Crystal	Case	Functional	Remark	Stable charge state at the VBM of amorphous InGa3Zn2O8 [e]	Thermodynamically stable charge state for EF at the a-InGa3Zn2O8 CBM [e]
substitutional zinc (Zn_Hf) near the interface in an amorphous HfO2-on-InGa3Zn2O8 stack, both layers amorphous	5.6 Å from interface 2 in a-HfO2, coordinated by 7 O	TASK	one site in one model; shallow levels aren't counted; includes a wider rearrangement of the stack	0.00	-2